Calculated properties

w-BAs(10-10) surface
functional: r2SCAN+rVV10
semi-local DFT electron affinity (EA): 3.39 eV
ionisation potential from a semi-local functional: 4.67 eV